Computed values

clean 2×1-reconstructed Si(001) surface, gain peak (mostly the Si-H stretch of SiH bonded to three Si) in the infrared difference spectrum (after less before, reacting groups only, field normal to the surface, 20 cm-1 line width) of the step SiH3Cl(g) → SiH2Cl* + H* (at the two atoms of one dimer (bare Si and bare Si)), 2.4 nm² cell | r2SCAN+rVV10 (remark: not checked against measurements; this method's intensities are noisy on Si and Ge, and weak ones by twofold or more; the product may have lower forms) | integrated absorption intensity A gained per cell, as for one IR line of equal height: 6.7 km/mol
breakdown of CCCC already adsorbed on Al/Ir-terminated IrAl(110) into CCC* and adsorbed C | RPBE//rev-vdW-DF2 | E_a from the adsorbed reactant: 2.39 eV